- isolated slab with 8 metal-atom layers built from bulk ferroelectric Pca21 Hf0.5Zr0.5O2 in the (111) orientation, P ∥ c, alternating Hf/Zr planes, 4 H2O(ads)/45 Å² on each face: one-shot HSE06 on r2SCAN+rVV10 orbitals and geometries (remark: not checked against measurements; some molecules are loosely bound and turn easily; sensitive to the arrangement of H; the k-mesh can miss a band edge) ionisation energy (polarization's positive face) 4.08 eV, ionisation energy (polarization's negative face) 8.41 eV, electron affinity (polarization's positive face) 0.83 eV, electron affinity (polarization's negative face) 5.16 eV, computed band gap (counting any surface states) 3.2 eV
- gas-phase reaction B(NMe2)2(OiPr) → B(NMe2)2 + OiPr: a collision-limit estimate on r2SCAN-D4//PBE0-D3(BJ) (remark: not checked against measurements) log10 of an upper bound on the high-pressure rate constant in s⁻¹ (200 °C) -34.6, log10 of an upper bound on the high-pressure rate constant in s⁻¹ (300 °C) -25.0, log10 of an upper bound on the high-pressure rate constant in s⁻¹ (400 °C) -18.2
- zinc-blende Si0.5Ge0.5, nearest-neighbor B_Ge–H_i pair, an ordered alloy, charge -1, spin 1/2, about C3v symmetry, nucleus: Ge with 4 Si at 2.40 to 2.41 Å, 5.87 Å from the atom with the most spin, mean of 3 alike: HSE06 (remark: this charge is never the stable one; probably depends on the cell's size; the isotropic part lacks core polarization) isotropic ⁷³Ge hyperfine coupling a -21.7 MHz, axial ⁷³Ge hyperfine coupling b (A∥ = a + 2b) -0.51 MHz
- NH2 adsorbed on Rh(211), slab cell with a surface area of 1.07 nm²: rev-vdW-DF2 (remark: lies above a mixture of thinner and denser layers in rev-vdW-DF2) mean formation energy per adsorbate (16.9 per nm², against NH3(g) and H2(g)) 0.40 eV
- a-Si3N4 with 4.3 F/nm² and 4.3 NH/nm², MoCl5 adsorbed, supercell area 1.16 nm², p_gas = 10 Pa: transition-state theory on r2SCAN+rVV10 (remark: not checked against measurements; one patch of a glass that a learned potential made; the slab has a lower form) log10 of the equilibrium fractional coverage by the intact molecule, ignoring reactions (250 °C) -5.1
- Au [Fm-3m], free-standing [110] NW (diameter 0.73 nm), 7 atoms per unit cell, T = 300 K, transport along the wire axis: r2SCAN (remark: not checked against measurements) ballistic conductance 5.03 G₀, ballistic conductance per cross-sectional area 0.925 ×10¹⁵ S/m², ratio to the bulk's ballistic conductance per area 1.02, ratio to the bulk's conductivity (at the same constant relaxation time) 1.10
- Sr3Sn5 [Cmcm], geometry optimized at the r²SCAN level, axis convention b < a < c: r2SCAN + spin-orbit coupling + Boltzmann transport with a constant relaxation time (remark: the same calculation in r2SCAN missed its lab check on Hall coefficients for a constant mean free path) ordinary weak-field Hall coefficient at 295 K (negative if electron-like) (field along a) 2.29 ×10⁻¹⁰ m³/C, ordinary weak-field Hall coefficient at 295 K (negative if electron-like) (field along b) 4.65 ×10⁻¹⁰ m³/C, ordinary weak-field Hall coefficient at 295 K (negative if electron-like) (field along c) -2.10 ×10⁻¹⁰ m³/C, ordinary weak-field Hall coefficient at 295 K (negative if electron-like) (averaged over directions) 1.61 ×10⁻¹⁰ m³/C
- Ir(111)-(2×2) with 0.25 ML of O in fcc sites, Cl atom (bonded to Zr; one of 2 alike) of intact adsorbed ZrCl4, adsorption density 0.98 nm⁻²: r2SCAN ΔSCF on r2SCAN+rVV10 geometries (remark: not checked against measurements) core-level Cl 2p3/2 binding-energy shift (relative to Cl bonded to Zr in gaseous ZrCl4, after adding the adsorbate-free surface's work function) -2.42 eV, initial-state part of the Cl 2p3/2 shift (relative to Cl bonded to Zr in gaseous ZrCl4, after adding the adsorbate-free surface's work function) -0.43 eV, final-state (screening) part of the Cl 2p3/2 shift (relative to Cl bonded to Zr in gaseous ZrCl4, after adding the adsorbate-free surface's work function) -1.99 eV
- shorted MFM capacitor with a Pca21 ZrO2(001) ferroelectric layer and LaNiO3(001) electrodes (LaO termination), 8 cation planes thick, cubic perovskite LaNiO3 strained to fit the film, abrupt single-domain model, polarization counted from cubic fluorite: PBEsol with a finer k-mesh on r2SCAN+rVV10 geometries (remark: the same calculation in r2SCAN+rVV10 missed its lab check; the electrode is strained by up to 5.7%; an electrode reconstructed; includes any change in the interface's bonding) change in the electron barrier on polarization switching (pointing away from the electrode minus toward it) 0.28 eV
- amorphous In-Ga-Zn-O (In:Ga:Zn = 3:1:2), O atom (bonded to 3 In and 1 Zn; 2.86 Å from the defect) at an O vacancy (charge 0; the missing O was bonded to 2 In and 2 Zn; nearest metals Zn at 1.7 Å, In at 2.0 Å, Zn at 2.3 Å, In at 2.5 Å and In at 3.2 Å): r2SCAN (remark: such values missed their lab check; a learned potential made the glass; it may ionize in a larger cell) quadrupole coupling C_Q of ¹⁷O -1.63 MHz, field-gradient asymmetry η 0.65
- bixbyite In2O3 [Ia-3], Fe_In, In site with S6 symmetry, neutral charge state, 5 unpaired electrons, defect concentration 1×10²⁰ cm⁻³: PBEsol (partly with r2SCAN force constants) + T-matrix and Boltzmann transport (remark: the same calculation in r2SCAN missed its lab check; leaves out scattering by the defect's spin or reorientation) lattice thermal conductivity at 200 K 21.0 W/(m K), lattice thermal conductivity at 400 K 9.01 W/(m K), lattice thermal conductivity at 600 K 5.99 W/(m K)
- SiPh(OMe)3 adsorbed on bare Mo(110), non-dissociative adsorption, θ = 0.65 nm⁻²: rev-vdW-DF2 shortest bond from adsorbate C to surface Mo 2.19 Å
- cleavage of the Y–O bond by aqueous HF2⁻ in the YCl2(H2O)-OY(OH)2(H2O) cluster model of Y2O3, pathway with the entering group first bound to the metal, at 1 M etchant with 3 more explicit waters: LC-ωPBE-D3(BJ)/SMD//B3LYP-D4 (remark: this method missed its lab check; includes the metal's uptake of water; the metal may hold too few waters; forms with a further bridge, which can be much lower, were left out) Gibbs energy of the third intermediate relative to the separated reactants (with the bond whole and a new group other than water on the metal, 25 °C) -124.0 kJ/mol, Gibbs energy of the fourth transition state relative to the separated reactants (Y-O breaks, 25 °C) -109.9 kJ/mol, Gibbs energy of the product complex relative to the separated reactants (25 °C) -113.8 kJ/mol
- the aqueous cleavage of the Ga-N bond of [Ga(OH)3-NH2]⁻ (a cluster model of GaN in an alkali) by HF2⁻, 3 further explicit waters, etchant at 1 mol/L, a path on which the metal first binds the new group: LC-ωPBE-D3(BJ)/SMD//B3LYP-D4 (remark: this method missed its lab check; continuum solvation is poor at so high a charge; the metal has fewer neighbors than in many solids, so may react far more easily than its film; the metal may hold too few waters; ωB97M-V's barriers on metals are below measured ones) Gibbs energy barrier at 25 °C (largest rise from the reactants or any minimum reached first) 17.4 kJ/mol, log10 of the Eyring rate per bond in s⁻¹ (25 °C, 1 mol/L of etchant) 9.7
- (In, V) co-doped rutile TiO2 with 1 In and 1 V on Ti sites in 8 formula units, space group P1, fully optimized lattice, most stable atomic arrangement found: r2SCAN+rVV10 (remark: not checked against measurements) computed band gap 2.0 eV
- bare NiAl(110), C atom (bonded to 3 H and N; C-N 1.45 Å; one of 2 alike) of intact adsorbed Ti(NMe2)4, coverage 1.08 per nm²: r2SCAN ΔSCF on r2SCAN+rVV10 geometries (remark: not checked against measurements; the hole is probably overscreened in this small cell; a charge-transfer final state, so the main line may lie higher) core-level C 1s binding-energy shift (relative to C bonded to 3 H and N in gaseous Ti(NMe2)4, after adding the adsorbate-free surface's work function) 0.39 eV, final-state (screening) part of the C 1s shift (relative to C bonded to 3 H and N in gaseous Ti(NMe2)4, after adding the adsorbate-free surface's work function) -1.44 eV